Computed values

DFT (PBEsol) predicts that the S_Ge–V_Ge center in Ge (at the experimental lattice parameters, charge state -2, C_3v symmetry) has a ⟨d(S–Ge)⟩ (defect S, 3 neighbors, 64-site cell, 1 k-point) of 2.428 Å.